With r2SCAN+rVV10, we obtain for I4 Pb1 Sn1 (No. 166) a theoretical direct band gap of 2.219 eV.

Calculations on β-Li2SO4 (under uniaxial strain of -1.5% in the [010] direction) with r2SCAN+D3(BJ) yield an energy relative to the unstrained structure of 0.432 meV atom⁻¹ and a uniaxial stress (tension positive) of -0.810 GPa.

With PBE+D3(BJ), we obtain for ordered SnS1.75Se0.25 (No. 156) (under uniaxial strain of +4.5% in the [0001] direction) an average lateral strain of -0.271 %.

Calculations on Bi1 Sb1 (No. 160) (uniaxially strained by +4.5% along [0001], zero transverse strain) with LDA yield a lowest Γ-point phonon frequency excluding acoustic modes (imaginary reported as negative) of 94.08 cm⁻¹.

With MACE-MPA-0 (machine-learned potential), we obtain for Cu2 Nb1 O6 Ta1 (No. 148) a Hill-averaged shear modulus GH of 64.78 GPa, a Young's modulus (Voigt–Reuss–Hill average) of 175.3 GPa, a ν_VRH of 0.353, a longitudinal wave velocity of the polycrystalline aggregate of 6.302 km/s, a transverse sound velocity vt of the polycrystalline aggregate of 3.001 km/s and a θD^el of 445.6 K.

Calculations on Cu2 Ta1 (No. 227) with PET-OMat-S (machine-learned potential) yield a V/N of 13.7 Å^3/atom.

Calculations on CdHgS2 (P3m1) with Stillinger-Weber (force field) yield a V/N of 25.0 Å^3/atom.

Calculations on Nb1 O9 Sr3 Ti2 (No. 123) with RPBE (remark: doubtful) yield an average DOS within approximately ±0.4 eV of the Fermi level of 0.186 states/eV per atom.

Calculations on Bi2 Ca1 Mn1 (No. 119) with PBE (remark: doubtful) yield an average DOS within approximately ±0.2 eV of the Fermi level of 0.232 states/eV per atom.

Calculations on Ca1 Ge2 (No. 164) with PBE yield a heat of formation of -0.46 eV atom⁻¹.

Calculations on Re1 Se4 Sn1 (No. 164) with PBE+D3(BJ) yield a heat of formation of -0.06 eV atom⁻¹.

With GFN1-xTB (tight binding), we obtain for Al1 Ga3 In2 P6 (No. 8) a K0 of 72 GPa.

Calculations on Nb2 W5 (No. 12) (biaxial ε∥ = -0.5%, (010) plane) with PBEsol yield a V/N of 16.0 Å^3/atom.

Calculations on a sheet of GeSb2Te4 with r2SCAN yield an electron affinity (EA) of 4.07 eV.

With PBEsol, we obtain for calcite CaCO3 (R-3c) a theoretical direct band gap of 5.136 eV.

With PBE+D3(BJ), we obtain for Mo1 S1 Se1 (No. 186) (biaxial ε∥ = +0.75%, (0001) plane) an energy relative to the unstrained structure of 1.444 meV atom⁻¹ and an average of the two in-plane principal stresses (tension taken as positive) of 1.829 GPa.

Calculations on B8 FeO (P63/mmc) (+4.5% uniaxial strain along [11-20], other dimensions held) with LDA yield a magnetization M of 0.00 μB per atom.

With LAK, we obtain for Ge1 Hf2 O8 Si1 (No. 119) a heat of formation of -3.24 eV atom⁻¹.

With revPBE+D3, we obtain for Ge1 O12 Si4 Sn1 (No. 5) a harmonic average of the effective mass of holes over crystal directions of 3.140 m_0.

Calculations on Al2 Ga3 In1 N6 (No. 156) with r2SCAN yield a V/N of 11.7 Å^3/atom.

With PBEsol, we obtain for Co1 Rh1 (No. 166) a V/N of 12.2 Å^3/atom.

With MACE-MPA-0 (machine-learned potential), we obtain for Ag2InAlSe4 (Aem2) a Hill-averaged shear modulus GH of 11.76 GPa, a Young's modulus (Voigt–Reuss–Hill average) of 32.31 GPa, an ω_max(Γ) of the simulation cell of 366.6 cm⁻¹, a relative energy vs. I-4 ordering of 39.68 meV atom⁻¹, a ν_VRH of 0.373 and a longitudinal wave velocity of the polycrystalline aggregate of 3.376 km/s.

Calculations on Nb1 Si8 Ti2 Zr1 (No. 38) with PET-MAD-S 1.6 (machine-learned potential) yield a heat of formation of -0.55 eV atom⁻¹.

Calculations on Ni1 Pt2 Rh1 (No. 156) with PET-OMat-S (machine-learned potential) (remark: without LO-TO splitting) yield a maximum zone-center phonon frequency (no LO-TO splitting) of 249 cm⁻¹.